Calculated properties

At the G0W0 with spin-orbit coupling level, ordered BeSnAs0.5P1.5 in C2 shows a calculated bandgap of 1.6 eV. According to r2SCANh, BaCd15Be8O24 in P1 has a calculated bandgap of 2.1 eV. At the HSE level, HgSnS3 in C2221 shows a calculated bandgap of 2.1 eV. According to HSE, Sr23PtNb4O32 in Cm has a calculated bandgap of 2.8 eV. According to HSE, K3AsSe3 in P213 has a calculated bandgap of 3.0 eV. At the HSE level, Li3SbS4 in Pmn21 shows a calculated bandgap of 3.4 eV. According to r²SCAN, TiS2 in R3m (non-spin-polarized) has a calculated bandgap of 0.1 eV. When TiS2 (C6, P-3m1) is measured, the optical gap is 0.7 eV (298 K, Ti1+xS2, x near 0). At the r²SCAN level, cubic In2O3 shows a calculated bandgap of 1.7 eV. When it is measured, the band gap is 2.8 eV (cubic, direct). At the G0W0 with spin-orbit coupling level, CsBiHgSe3 in Cmcm shows a calculated bandgap of 1.4 eV. According to HSE, Sm10Te19 in P42/n (remark: 4f levels left out) has a calculated bandgap of 0.1 eV. According to r²SCAN, MgAu8Sn2 in Immm has a calculated bandgap of 0.0 eV. At the DD-RSH-CAM with spin-orbit coupling level, Ba2Bi2O5 in P21/c shows a calculated bandgap of 3.6 eV. According to HSE, InSbSe in P21/m has a calculated bandgap of 1.1 eV. According to r2SCANh, Zn8ZrSn15O40 in Cm has a calculated bandgap of 2.8 eV. At the HSE level, Hg7Cd8MoSe8S8 in P1 shows a calculated bandgap of 0.0 eV. At the B3LYP level, ordered Sr0.125Ca0.875Zn3O4 in P1 shows a calculated bandgap of 3.2 eV. According to rev-vdW-DF2, Pd3Te2 in Cmcm has a calculated bandgap of 0.0 eV. According to r²SCAN, pseudobrookite Ga2TiO5 has a calculated bandgap of 3.4 eV. At the HSE level, NaCl-type ScP shows a calculated bandgap of 0.0 eV. Experiment gives it a band gap of 1.1 eV (p to d gap). At the r²SCAN level, Nd5AsS4 in I4/m (remark: 4f levels left out) shows a calculated bandgap of 0.0 eV. At the r²SCAN level, Bi2Al4O9 in Pbam shows a calculated bandgap of 3.3 eV. According to evGW0, CdZnGe2As4 in I-4 has a calculated bandgap of 0.8 eV. According to r2SCANh, Ba15MgTe8O40 in P1 has a calculated bandgap of 4.0 eV. According to r²SCAN, B2 IrAl in Pm-3m has a calculated bandgap of 0.0 eV. According to HSE, Y2O2Te in I4/mmm has a calculated bandgap of 1.6 eV. According to r2SCANh, pyrochlore Gd2Mo2O7 has a calculated bandgap of 0.4 eV. According to HSE, orthorhombic SiS2 in Ibam has a calculated bandgap of 3.8 eV. According to DD-r2SCANH with spin-orbit coupling, ordered Ga0.5Al0.5Sb in R3m has a calculated bandgap of 0.8 eV. At the HSE level, Sm3Bi5O12 in P1 (remark: 4f levels left out) shows a calculated bandgap of 3.6 eV. At the HSE level, ZnScGaO4 in Imma shows a calculated bandgap of 4.5 eV. At the HSE level, SiTeS in C2/m shows a calculated bandgap of 1.9 eV. At the r2SCANh level, CaY16Zn7S32 in P-43m shows a calculated bandgap of 2.0 eV.